Q: What does DFT-r2SCAN give for tetragonal Pt5InBi [P4/mmm]?
A: The occupation n_5d per Pt atom is 9.0, the platinum 5d band centre (filled states only, Fermi level at zero) is -3.22 eV, the occupation n_5s per In atom is 1.1, the indium 5s band centre (filled states only, Fermi level at zero) is -7.04 eV, the occupation n_5p per In atom is 2.1 and the indium 5p band centre (filled states only, Fermi level at zero) is -4.91 eV.

Task: estimate the r2SCAN+U result for monoclinic Sr2La2Cr3MoO12 [C2/m].
Answer: occupation n_5d per La atom 1.1, centre of gravity of the occupied La 5d states with respect to the top of the valence band -3.95 eV, occupation n_4f per La atom 0.2, centre of gravity of the occupied La 4f states with respect to the top of the valence band -2.99 eV, occupation n_3d per Cr atom 4.1 and centre of gravity of the occupied Cr 3d states with respect to the top of the valence band -2.82 eV